Compound	Case	Functional	Remark	Result
vacant O site with fluorine introduced, located close to where amorphous Al2O3 meets the (001) face of bixbyite In2O3	0.0 Å into the a-Al2O3 from interface 2	HISS	one site in one model; includes a wider rearrangement of the stack; a lower structure may be missing; not checked against measurements	binding energy EB of F (free-atom reference, εF = E_VBM of cubic bixbyite In2O3, positive for exothermic binding) 2.69 eV; energy released on binding a free F atom with the Fermi level in the middle of the band gap of bixbyite In2O3 4.47 eV
an O vacancy with added F near the interface of monoclinic HfO2(001) on amorphous SiO2	0.5 Å into the monoclinic HfO2 from interface 2	r2SCAN meta-GGA	one site in one model; includes a wider rearrangement of the stack; not checked against measurements	F binding energy at fixed charge state q = +1 (free-atom reference, positive = bound) 6.61 eV; F binding energy at fixed charge state q = -1 (free-atom reference, positive = bound) 7.32 eV; F binding energy at fixed charge state q = -2 (free-atom reference, positive = bound) 7.77 eV; binding energy (positive if bound) relative to a free F atom (Fermi level at the VBM of monoclinic HfO2) 4.11 eV; binding energy (positive if bound) relative to a free F atom (Fermi level at mid-gap of monoclinic HfO2) 6.40 eV; binding energy (positive if bound) relative to a free F atom (Fermi level at the CBM of monoclinic HfO2) 7.39 eV
V_As–F complex near the pseudomorphic In0.5Ga0.5As/InP(001) interface	distance from interface 1 into the In0.5Ga0.5As: 0.8 Å	HSE06 hybrid DFT	one site in one model; not checked against measurements	F binding energy at fixed charge state q = +2 (free-atom reference, positive = bound) 5.41 eV; F binding energy at fixed charge state q = +1 (free-atom reference, positive = bound) 4.34 eV; F binding energy Eb (free-atom reference, EF at the In0.5Ga0.5As VBM, positive = bound) 4.90 eV
C_Si–F complex near the interface between SiO2 and the polar faces of 4H-SiC	3.2 Å deep in 4H-SiC, interface 1, Si-face (0001) 4H-SiC/SiO2	HISS	one site in one model; includes a wider rearrangement of the stack; not checked against measurements	binding energy with respect to free atomic fluorine (positive when bound) for EF at the valence band edge of 4H-SiC 4.32 eV
an O vacancy with added F near the interface of HfO2/SiO2 on Si(001) (model 2)	0.0 Å into the Si from interface 1, the upper (001) face of Si against SiO2	HISS	one site in one model; not checked against measurements	F binding energy at fixed charge state q = 0 (free-atom reference, positive = bound) 4.00 eV; Eb vs. free F atom (EF = EV of Si, positive if bound) 5.25 eV; F binding energy with respect to the isolated atom, Fermi energy at the centre of the Si band gap (positive if binding is favourable) 4.55 eV; fluorine binding energy referenced to the free atom for a Fermi level at the silicon conduction band edge (positive when bound) 4.40 eV
an N dangling bond (backed by three Ga) with added F near the interface of Si3N4 on the polar faces of GaN	1.0 Å into the GaN from interface 2, the N face, (000-1), of GaN against Si3N4	r2SCAN meta-GGA	one site in one model; the site was built around H, so may be tight; a lower structure may be missing; a nearby site is lower; a lower state of another sort isn't counted; not checked against measurements	F binding energy at fixed charge state q = 0 (free-atom reference, positive = bound) 2.79 eV; F binding energy Eb (free-atom reference, EF at the GaN VBM, positive = bound) 2.79 eV
missing O atom with F added, near the boundary of amorphous ZrO2 on amorphous Al2O3	1.9 Å into the a-Al2O3 from interface 1	HSE06 hybrid DFT	one site in one model; includes a wider rearrangement of the stack; not checked against measurements	F binding energy at fixed charge state q = +1 (free-atom reference, positive = bound) 7.39 eV; energy required to remove the F atom to a free atom, with the Fermi level at the CBM of amorphous ZrO2 5.30 eV